We ran DFT-HSE06 on a Hf atom (bonded to 7 O at 2.04 to 2.28 Å; 2.5 Å from the defect's centre; 1.4 Å into the orthorhombic Hf0.5Zr0.5O2 from the interface) at an O vacancy (charge 0; 0.7 Å into the amorphous SiO2 from the interface) in a stack of orthorhombic-phase (100) Hf0.5Zr0.5O2 on top of a-SiO2 (remark: one small model of the interface; the alloy is an ordered stand-in; atoms move off their sites) and found that its IAO partial charge on Hf in the ground state is 1.59 e.

When a Hf atom (bonded to 8 O at 2.07 to 2.44 Å; 1.1 Å into the orthorhombic HfO2 from the interface) in a stack of orthorhombic-phase (100) HfO2 on top of a-SiO2 is calculated with DFT-HSE06 (remark: one small model of the interface), the IAO partial charge on Hf in the ground state is 1.64 e.

We ran DFT-HSE06 on a Hf atom (bonded to 8 O at 2.09 to 2.74 Å; 3.0 Å into the amorphous HfO2 from the interface at the N face (000-1) of GaN) in a stack of HfO2 on (0001) GaN (remark: one small model of the interface) and found that its IAO partial charge on Hf in the ground state is 1.64 e.

When a Hf atom (bonded to 6 O at 1.93 to 2.79 Å; 2.5 Å from the defect's centre; 1.1 Å into the amorphous HfO2 from the interface) at an O vacancy (charge +2; 1.0 Å into the amorphous Al2O3 from the interface) in a stack of amorphous HfO2 on an amorphous Al2O3 substrate is calculated with DFT-HSE06 (remark: one small model of the interface; includes a wider rearrangement of the stack), the IAO partial charge on Hf in the ground state is 1.60 e.